GFN1-xTB (tight binding) predicts that trigonal NbWS3Se (P3m1) has a bulk modulus of 54 GPa. WC gives potarite (PdHg) (P4/mmm) ((001) in-plane biaxial strain of +4.5%) a density of states within about 0.2 eV of the Fermi level of 0.418 states/eV per atom, a mean Fermi velocity of 7.861 10⁵ m/s and a mean in-plane stress, positive in tension of 1.208 GPa. PW91 gives cubic Rb2WCl6 (Fm-3m) an energy of formation of -1.41 eV/atom. Experiment gives it a formation enthalpy of -1429 kJ/mol, or -1.646 eV/atom (single crystal, 298 K). AM05 gives Mg3ZnSi2O8 (R-3m) a volume of 9.6 Å³/atom. HSE06@PBE predicts that rock-salt LiBr (Fm-3m) (at 1.5 GPa) has a calculated smallest direct gap of 6.391 eV. Measurements on LiBr (rock salt, Fm-3m) at ambient pressure find a band gap of 7.6 eV (mostly low-temperature values). PBEsol predicts that LiAuTe (P63/mmc) (remark: without LO-TO splitting) has a top optical phonon of 204 cm-1. GW (G0W0@PBE) gives trigonal InAlN2 (P3m1) (+1% strain applied along the [0001] axis) a calculated band gap of 1.68 eV. Measurements on Al0.5In0.5N (alloy, wurtzite, P63mc) find an optical gap of 2.56 eV (film, sputtered on sapphire, degenerate n-type 10^20-10^21 cm-3, Burstein-Moss shifted). PBE predicts that tetragonal RuCuAl4 (P4/mmm) (under +6.75% shear between [100] and [001]) has a density of states within about 0.2 eV of the Fermi level of 0.340 states/eV per atom.